Computed values

Formula & Symmetry & Case & Theory & Remark & Surface energy [J m⁻²] \\
\hline
cubic NiVSi(110) surface & F-43m, no. 216 & 5.8 Å thin film & MACE-MPA-0 (machine-learned potential) & - & 1.93 \\
In2PSb & R3m & (11-20) surface, 8.9 Å film & PET-OMat-S (machine-learned potential) & - & 0.35 \\
monoclinic PtIrSi$_2$(001) surface & P2$_1$/m, no. 11 & 6.1 Å thin film & MACE-MPA-0 (machine-learned potential) & - & 1.62 \\
orthorhombic ordered Zr$_{0.5}$Ti$_{0.5}$Si(100) surface & Pmn2$_1$, no. 31 & 7.5 Å thin film & PBE & - & 1.82 \\
MgZnO2 & P4/mmm & (110) surface, 10.5 Å film & PBE & doubtful: it includes the strain energy of another functional's geometry & 0.55 \\
tetragonal HfCo$_2$Si$_2$(100) surface & I4/mmm, no. 139 & 3.7 Å thin film & PBEsol & - & 2.61 \\
hexagonal Na3P & P63/mmc & (0001) surface, 13.3 Å film & PBE & - & 0.32 \\
NiO & Fm-3m & (110) surface, 7.3 Å film & PBEsol & not the ground state; doubtful & 0.99 \\